Calculated properties

Compound; Space group; System; Method; Remark; Result
ordered Sr0.75Ca0.25Se; No. 65; -2.4% biaxial strain in the (001) plane; DFT (PBE); without LO-TO splitting; highest Γ-point phonon frequency 196 1/cm
In2B5AlN8; No. 156; -1% biaxial strain in the (0001) plane; DFT (PBE); -; "a-axis lattice constant 2.833 Å; unit-cell parameter c 19.72 Å; crystal density 5.122 g/cm³; average nearest-neighbor distance ⟨dNN⟩ 1.648 Å; shortest N nearest-neighbour distance 1.477 Å; longest N–neighbour distance in the first coordination sphere 1.828 Å"
NiFePBr; -; freestanding sheet, +1.6% uniaxial strain in its plane, at right angles to a shortest lattice vector; DFT (PBEsol); doubtful; work function Φ 4.77 eV
SnSi5C6; No. 156; -; PW91; -; mh* (harmonic average over directions) 0.619 m₀